* ordered Cs0.5Li1.5S (space group P-3m1): MS2 Debye temperature from elastic wave velocities 153.3 K
* rock-salt chromium(III) nitride: DFT (PBE) (remark: not the ground state) Debye temperature from elastic wave velocities 648.8 K
* wolframite-type GaTaO4 (space group P2/c): DFT (PBEsol) Debye temperature from elastic wave velocities 500.2 K
* Cs2ClI (space group R-3m): DFT (PBEsol) Debye temperature from elastic wave velocities 113.0 K
* fcc elemental iron (space group Fm-3m): DFT (PBE) (remark: not the ground state) Debye temperature from elastic wave velocities 605.3 K [expt.: Fe (phase not stated): Debye temperature = 470 K (low-temperature limit, approximate)]
* ordered Sn0.2Si0.8C (space group Imm2): MACE-MPA-0 (machine-learned potential) Debye temperature from elastic wave velocities 826.5 K
* ordered AlAs0.5Sb0.5 (space group R3m): r2SCAN meta-GGA Debye temperature from elastic wave velocities 341.5 K
* Al3PAsSb (space group P3m1): DFT (PBE) Debye temperature from elastic wave velocities 370.8 K
* hcp gold (space group P63/mmc): PET-OMAD-S (machine-learned potential) Debye temperature from elastic wave velocities 153.1 K [expt.: Au (fcc, Fm-3m): Debye temperature = 170 K]
* YSc2GaN4 (space group R3m): DFT (PBE) Debye temperature from elastic wave velocities 586.9 K
* Al3Ga3AsP5 (space group P1): GFN1-xTB (tight binding) Debye temperature from elastic wave velocities 390.7 K
* ordered Si0.5Ge0.5 (space group Imm2): Tersoff (force field) Debye temperature from elastic wave velocities 447.9 K
* TaZrC2 (space group P4/mmm): DFT (PBE) Debye temperature from elastic wave velocities 642.8 K
* Au3La (space group P4/mmm): DFT (PBE) Debye temperature from elastic wave velocities 115.4 K
* MnSe (space group Fm-3m), at 3 GPa: DFT (PBEsol) Debye temperature from elastic wave velocities 320.5 K [expt.: MnSe (cubic, Fm-3m) at ambient pressure: Debye temperature = 360 K]
* AlGaInAs3 (space group P3m1): r²SCAN+D3(BJ) Debye temperature from elastic wave velocities 316.6 K
* BiTaK2O6 (space group P4/mmm): DFT (PBEsol) Debye temperature from elastic wave velocities 521.6 K
* Al4B3P7 (space group Cm): PET-OMat-S+D3(BJ) (machine-learned potential) Debye temperature from elastic wave velocities 670.6 K
* CoFeMn (space group Fmm2): MACE-MPA-0 (machine-learned potential) Debye temperature from elastic wave velocities 415.6 K
* yttrium monoantimonide (YSb) (space group P63/mmc): PET-OMat-S (machine-learned potential) Debye temperature from elastic wave velocities 261.2 K
* ordered GaP0.375As0.375Sb0.25 (space group Pm): PET-MAD-S 1.6 (machine-learned potential) Debye temperature from elastic wave velocities 331.9 K
* Zn4Se3Te (space group P3m1): DFT-LDA Debye temperature from elastic wave velocities 265.4 K
* Al3Ga3N5As (space group Cm): PET-OMat-S (machine-learned potential) Debye temperature from elastic wave velocities 600.2 K
* lonsdaleite (carbon) (space group P63/mmc): r2SCAN meta-GGA Debye temperature from elastic wave velocities 2286 K [expt.: C (diamond, Fd-3m): Debye temperature = 2200 K (approximate value)]
* AuNaO (space group Cmme): DFT (PBEsol) Debye temperature from elastic wave velocities 122.7 K
* rock-salt indium mononitride (space group Fm-3m): GFN1-xTB (tight binding) Debye temperature from elastic wave velocities 427.6 K [expt.: InN (wurtzite, P63mc): Debye temperature = 660 K (calorimetric, calorimetry)]
* ordered In0.25Ga0.75As0.5Sb0.5 (space group Amm2): DFT (PBE) Debye temperature from elastic wave velocities 253.5 K
* RuCo3 (space group Pm-3m): DFT (PBE) Debye temperature from elastic wave velocities 506.0 K
* Zn2Ti (space group I4/mmm): PET-OMat-S (machine-learned potential) Debye temperature from elastic wave velocities 368.6 K
* bct Si (space group I4/mmm): r2SCAN meta-GGA Debye temperature from elastic wave velocities 573.4 K [expt.: Si (Fd-3m): Debye temperature = 640 K (bulk value)]
* ordered In0.75Ga0.25As0.75P0.25 (space group Amm2): MACE-MPA-0 (machine-learned potential) Debye temperature from elastic wave velocities 241.6 K
* ordered Ge0.75Sn0.25 (space group P-4m2): vdW-DF Debye temperature from elastic wave velocities 265.1 K